GaAu2Mg (space group P63/mmc) by r2SCAN+rVV10 => formation enthalpy -0.42 eV per atom
SnBaGeO5 (space group C2/c) by r²SCAN => net spin moment 0.00 μ_B/atom